Calculated properties

Crystal & Symmetry & Theory & Elastic constant C33 [GPa] & Elastic constant C44 [GPa] & Drude plasma energy (mean over directions) [eV] & Drude plasma energy (in the basal plane) [eV] & Drude plasma energy (along c) [eV] & Resistivity times mean free path, ρλ (mean over directions) [10⁻¹⁶ Ω m²] \\
\hline
InMg2Y3 & P4/mmm & GGA-PBEsol & 64.85 & 51.63 & 3.175 & 3.369 & 2.746 & 16.32 \\